Crystal, Symmetry, Case, Functional, Remark, Result
2H-WS2, "P63/mmc, hexagonal", Si_S center, r2SCAN+rVV10, -, no. of unpaired e⁻ (charge -1) 1; no. of unpaired e⁻ (charge -2) 0.0; μ_Si in the PAW sphere at defect charge state q = -1 0.24 μB
reaction Si2H6* → SiH3SiH2* + H* on Si-terminated ZrSi2(021) (axes c < a < b), -, -, optB88-vdW//rev-vdW-DF2, the same calculation in rev-vdW-DF2 missed its lab check; a pose with a barely broken bond is lower, activation energy from the adsorbed reactant 0.16 eV
hafnon (HfSiO4), -, "Vac_O–Vac_O pair, charge +1, spin 1/2, about C2v symmetry, nucleus: Hf with 7 O at 2.03 to 2.25 Å, 3.67 Å from the atom with the most spin, mean of 2 alike", DFT-HSE06, -, net spin within the atom's Voronoi cell 0.100 electrons; N_s↑ − N_s↓ in the atom's PAW sphere 0.001 electrons; p-orbital spin population in the atom's PAW sphere 0.003 electrons; d contribution to the site's PAW-sphere spin magnetisation 0.042 electrons
parallel bilayer of ZrS2 on GaSe midway between AbbA BcA and AbbA CaB stacking, -, "stacking sequence read from the bottom up, capital letters denote anions, lattice-matched by strain", optB86b-vdW, not checked against measurements; sensitive to the choice of valence shells, ΔE relative to the AbbA BcA configuration 19.72 meV per unit cell; vdW gap d_vdW (atomic plane to atomic plane) 3.198 Å
zinc-blende SiGe, F-43m, "interstitial B, an ordered alloy, charge +1, atom: B with 1 Si at 2.02 Å and 4 Ge at 2.15 to 2.34 Å, part of the defect", r2SCAN ΔSCF, "such values missed their lab check, which had only other elements; one k-point can split like atoms by about 0.3 eV", "B 1s binding energy minus that of boron substituting for germanium in charge state -1 1.68 eV; initial-state term of ΔE_B(B 1s) (reference: B on the Ge site, defect charge -1) 2.00 eV; final-state component of the B 1s CLS (vs. B_Ge with q = -1) -0.32 eV"
sapphire (Al2O3), -, "Ge_Al–H_i pair, charge +1, spin 1/2, about C1 symmetry, nucleus: Ge with 5 O at 1.82 to 2.14 Å, part of the defect and with the most spin", DFT-HSE06, this charge is never the stable one, C_Q(⁷³Ge) 29.8 MHz; asymmetry parameter η 0.56; net spin within the atom's Voronoi cell 0.417 electrons; N_s↑ − N_s↓ in the atom's PAW sphere 0.373 electrons; p-orbital spin population in the atom's PAW sphere 0.053 electrons; d contribution to the site's PAW-sphere spin magnetisation 0.001 electrons
hexagonal TaN, "P-6m2, hexagonal", one H atom captured by the Ta monovacancy, DFT-r2SCAN, not checked against measurements, log₁₀ c_v for 50% H trapping at 100 °C (c_v in vacancies per host atom) -18.8; log₁₀ c_v for 50% H trapping at 400 °C (c_v in vacancies per host atom) -10.7; log₁₀ c_v for 50% H trapping at 800 °C (c_v in vacancies per host atom) -7.0
a-InGaZnO4 (cooling rate 270 K/ps), -, "In atom (neighbours O at 2.07, 2.10, 2.10, 2.16 and 2.44 Å; nearest metal In at 3.13 Å; 3.77 Å from the defect) at interstitial H (charge +1; as a hydroxyl; nearest metals Ga at 2.6 Å, Zn at 2.7 Å, In at 2.7 Å, In at 3.0 Å and In at 3.0 Å)", r2SCAN ΔSCF, "not checked against measurements; a learned potential made the glass; includes a lasting rearrangement of the glass; without the cell's charged background, about 0.2 eV higher per unit of positive charge", In 3d XPS binding energy shift vs. the mean over In atoms in the defect-free film 0.22 eV
OH-terminated amorphous SiO2 (4.1 OH nm⁻²), -, "reaction O-H* + SiH(NMe2)3 → O-SiH(NMe2)2* + HNMe2 (SiH(NMe2)3 = tris(dimethylamino)silane) at a full inhibitor layer of (dimethylamino)trimethylsilane (bound by SiMe3(NMe2) + H* → SiC3H9* + C2H7N; 2.8 per nm²), less one molecule per cell,, cell footprint 1.45 nm², gas pressure set to 10 Pa", transition-state theory on r2SCAN+rVV10, not checked against measurements; a higher saddle may lie on the way; an unconfirmed saddle; one patch of a glass that a learned potential made; the by-product is still bonded; the slab has a lower form; with estimated vibrations, "log10(r_net / s⁻¹) per site at 150 °C, competing reactions neglected -6.8; log10(r_net / s⁻¹) per site at 250 °C, competing reactions neglected -6.1; log10(r_net / s⁻¹) per site at 350 °C, competing reactions neglected -5.6"
reaction Ni(EtCp)* → Ni(cyclo[C(CHCH3)CHCHCHCH])* + H* on Ni/Si-terminated NiSi(111), -, -, harmonic transition-state theory on RPBE//rev-vdW-DF2, "the barrier may be too low, as DFT didn't follow the whole path", lg(k_fwd/s⁻¹) at 200 °C 6.4; lg(k_fwd/s⁻¹) at 300 °C 7.5; lg(k_fwd/s⁻¹) at 400 °C 8.3; base-10 logarithm of the per-site reverse rate constant in s⁻¹ at 300 °C and unit coverages 3.2
dissociation of NbI4 into NbI3 and I in the gas phase, -, -, r2SCAN-D4//ωB97X-D3(BJ), not checked against measurements, 0 K bond dissociation energy 2.89 eV
bare Ru(0001), -, "ordered monolayer of the carboxylic acid C13H26O2 (R-COOH → RCOO* + ½ H2, R = dodecyl), 3.97 molecules per nm², 1 per cell", optB88-vdW on rev-vdW-DF2 geometries, not checked against measurements; noisy by about 0.05 eV, substrate work function before coating 5.32 eV
reaction MoCp2Cl2* + BH2* → MoCp2Cl* + BH2Cl* on Mo(110), -, -, harmonic transition-state theory on rev-vdW-DF2, "this method missed its lab check on barriers; the barrier may be far too high, as the path may not begin at the reactant's lowest pose", "log10 of the forward rate coefficient in s⁻¹ per surface site at 200 °C, for unit coverages of the reactants -6.2; log10 of the forward rate coefficient in s⁻¹ per surface site at 300 °C, for unit coverages of the reactants -2.9; log10 of the forward rate coefficient in s⁻¹ per surface site at 400 °C, for unit coverages of the reactants -0.6; base-10 logarithm of the per-site reverse rate constant in s⁻¹ at 300 °C and unit coverages -22.5"
4H-SiC, -, "O_C center, 4H polytype, charge +1, spin 1/2, on the hexagonal site of C, about Cs symmetry, nucleus: C with 4 Si at 1.85 to 1.88 Å, 1.85 Å from the atom with the most spin", r2SCAN on HSE06 geometries, in a test radical the isotropic part was over 25% off the all-electron value, isotropic HFCC for ¹³C 5.18 MHz; anisotropic ¹³C HFC A_aniso (A∥ = A_iso + 2A_aniso) 3.41 MHz
ligand-transfer intermediate in the gas-phase reaction HfI4 + AlH(CH3)2 → HfHI3 + Al(CH3)2I, -, "singlet state, old and new bonds both present", ωB97X-D3(BJ), -, interatomic distance R(Hf-I) for the bond cleaved during the reaction 2.78 Å; Mayer bond order of the Hf–I bond broken in the reaction 0.83; interatomic distance R(Al-H) for the bond cleaved during the reaction 1.67 Å; Mayer bond order of the Al–H bond broken in the reaction 0.45; r(Hf–H) for the bond made in the reaction 1.98 Å; bond order (Mayer) of the Hf–H bond formed on going from reactants to products 0.45
non-crystalline In–Ga–Zn oxide with [In]:[Ga]:[Zn] = 1:3:6, -, "O atom (neighbours Zn at 1.89 Å (which has 4 O), In at 2.03 Å (4 O), In at 2.06 Å (6 O); 3.86 Å from the defect) at an O vacancy (charge +1; the missing O was bonded to 1 In, 1 Ga and 1 Zn; nearest metals In at 2.1 Å, Ga at 2.2 Å, Zn at 2.4 Å, Zn at 3.2 Å and Ga at 3.2 Å)", DFT-r2SCAN, a learned potential made the glass; it may ionize in a larger cell; this form is never the stable one in HSE06, N_s↑ − N_s↓ in the atom's PAW sphere 0.004 electrons; p-orbital spin population in the atom's PAW sphere 0.038 electrons
the aqueous half-reaction [Co(OH)3(H2O)3] + H⁺ + e⁻ ⇌ [Co(OH)2(H2O)4], -, -, LC-ωPBE-D3(BJ)/SMD//B3LYP-D4 with no outer waters, the same calculation in ωB97M-V/SMD missed its lab check; the method's mean absolute error on like measurements is 0.44 V, standard reduction potential on the SHE scale 1.51 V
single Au atom on freestanding 1H-MoS2 monolayer with an S divacancy formed by removing the top and bottom S atoms of one column, -, as adsorbed, r2SCAN+rVV10, -, atoms-in-molecules (AIM) charge on Au -0.18 e; local magnetic moment on the Au atom from Hirshfeld partitioning 0.03 μB; net spin magnetization 1 μB; nearest-neighbor Au–Mo distance 2.71 Å
cubic Y2O3, -, "N_O center, charge 0, spin 1/2, about C1 symmetry, nucleus: O with 4 Y at 2.25 to 2.34 Å, 2.95 Å from the atom with the most spin", DD-PBE0 on HSE06 geometries, -, ¹⁷O isotropic hyperfine coupling constant -3.28 MHz; anisotropic part b of the ¹⁷O hyperfine interaction (A∥ = a_iso + 2b) -2.87 MHz; ¹⁷O quadrupole coupling constant -0.61 MHz; net spin within the atom's Voronoi cell 0.015 electrons
wurtzite BeO, "P63mc, hexagonal", Ru_i center, DD-RSH-CAM, a lower state may be missing; a further charge may be stable; this method missed its lab check, q_min (lowest stable charge state) -4 e
hexagonal HfNiGa, "P-62m, hexagonal", at the r2SCAN equilibrium geometry, r2SCAN + spin-orbit coupling + Boltzmann transport with a constant mean free path, "the same calculation in r2SCAN missed its lab check; may not be converged; so anisotropic that a polycrystal's value can lie far from the mean; numerically unsure, as it hardly conducts in one direction", ordinary Hall coefficient R_0 at 295 K in a weak field parallel to a (negative for electron-like carriers) 1.74 ×10⁻¹⁰ m³/C; low-field ordinary Hall coefficient R_H at 295 K for B ∥ c 165 ×10⁻¹⁰ m³/C; direction-averaged ordinary low-field Hall coefficient R_H at 295 K (negative for electrons) 56.2 ×10⁻¹⁰ m³/C
amorphous indium zinc oxide with an atomic In:Zn ratio of 1:5, -, "Zn atom (bonded to 4 O at 1.92 to 2.13 Å), defect-free, melt-quenched sample 1", r2SCAN with semicore states, such values missed their lab check; a learned potential made the glass, QCC C_Q for Zn-67 31.0 MHz
perovskite cell of 8 SrTiO3 units with co-substitution of 1 Ti by Mg and 2 Sr by La, -, "most stable configuration found, fully relaxed, P1 symmetry, pseudocubic a ≤ b ≤ c, clamped single-domain values at 0 K", DFT-PBEsol, "the same calculation in r2SCAN+rVV10 missed its lab check; functionals disagree on how polar it is; seems to include a switch that may be irreversible; the cell is polar, so this may be a frozen ferroelectric's response; omits the quantum motion that keeps real SrTiO3 non-polar", "effective k value along b over ±1 MV/cm 189; polarization change ΔP along b under a field of 1 MV/cm applied in the stiffer sense 9.30 μC cm⁻²; energy storage density at 1 MV/cm along b, in the stiffer direction 4.07 J/cm³; induced polarization ΔP at E = 1 MV/cm in the more polarizable sense of b 24.06 μC cm⁻²; W_st (1 MV/cm, E ∥ b, softer sense) 8.80 J/cm³"
amorphous gallium zinc oxide with an atomic Ga:Zn ratio of 5:1, -, "O atom (bonded to 2 Ga and 1 Zn at 1.83 to 1.99 Å) (the higher in coupling of 2 such), defect-free, melt-quenched sample 2", LAK on r2SCAN geometries, such values missed their lab check; a learned potential made the glass, ¹⁷O quadrupolar coupling constant C_Q 5.19 MHz
gaseous CoCl2(NCMe), -, name: (acetonitrile)dichlorocobalt, r2SCAN-D4//ωB97X-D3(BJ), not checked against measurements, vertical ionization energy 8.49 eV; adiabatic ionization potential 8.21 eV; vertical first electron affinity 1.63 eV; adiabatic electron affinity (AEA) with the anion as a loose complex of fragments 2.06 eV
gas-phase dissociative ionization e⁻ + CF2=CFCH=CH2 → CH2CCFCF2⁺ + H + 2 e⁻, -, "parent molecule: 1,1,2-trifluoro-1,3-butadiene", B2GP-PLYP-D3(BJ)//ωB97X-D3(BJ), this method's mean absolute error is over its lab check's limit, "E_th (thermochemical, 0 K) 11.91 eV"
"hydroxylated monoclinic HfO2(-111), with 2.3 terminal OH and 2.3 bridging OH per nm²", -, "C atom (bonded to H, N and C) of intact adsorbed pyrrole, coverage 0.76 per nm²", PBEsol ΔSCF on r2SCAN+rVV10 geometries, not checked against measurements, "core-level C 1s binding-energy shift (relative to C bonded to H, N and C in gaseous pyrrole) -0.52 eV"
gas-phase reaction Mg(Me-amd)2 + H2O → Mg(OH)(Me-amd) + HMe-amd, -, "Me-amd: N,N'-dimethylacetamidinato", transition-state theory on CCSD(T)//PBE0-D3(BJ), not checked against measurements; the saddle lies below the separated products; the reactants first form a complex; the barrier from the reactants' complex may be much higher, log10 of the pseudo-first-order rate constant in s⁻¹ at 100 Pa of co-reactant and 200 °C 3.5; log10 of the pseudo-first-order rate constant in s⁻¹ at 100 Pa of co-reactant and 300 °C 4.6; log10 of the pseudo-first-order rate constant in s⁻¹ at 100 Pa of co-reactant and 400 °C 5.0
gas-phase reaction AlMeCl2 → AlMeCl + Cl, -, -, a collision-limit estimate on ωB97M-V//PBE0-D3(BJ), not checked against measurements, "log10(k∞,max/s⁻¹) at 200 °C -38.5; log10(k∞,max/s⁻¹) at 300 °C -28.8; log10(k∞,max/s⁻¹) at 400 °C -22.0"
polar o-Hf0.5Zr0.5O2 with 18.8% of the cations replaced by Cr and 4.69% of the O sites left vacant as compensation, -, "relaxed lattice parameters and positions (zero stress), one Hf13Zr13Cr6O61 SQS, no configurational averaging", r2SCAN+rVV10, -, effective CN of O 3.3; average first-shell bond length of O 2.099 Å
Si vacancy with added 2 H near the interface of SiO2 on 4H-SiC(11-20), -, d = 2.3 Å into 4H-SiC from interface 1, DFT-HSE06, one site in one model; the defect moves or rebonds away from this site; not checked against measurements, binding energy (positive if bound) relative to 2 separate atoms of interstitial H 6.8 Å into the 4H-SiC (Fermi level at mid-gap of 4H-SiC) 6.50 eV
CHF3 adsorbed on W(110)-(2×1)-O with 0.5 ML O in threefold hollows, -, "intact molecule, surface coverage 0.88 nm^-2", r2SCAN+rVV10, -, "adsorption-induced deformation energy of the surface 0.00 eV; deformation energy of the adsorbate 0.00 eV; interaction energy of the deformed adsorbate and surface -0.33 eV; E_ads,nl (nonlocal dispersion part of the adsorption energy) -0.20 eV; ΔE_ZPE on adsorption 0.01 eV; highest harmonic vibrational frequency of the adsorbate 3130 cm^-1"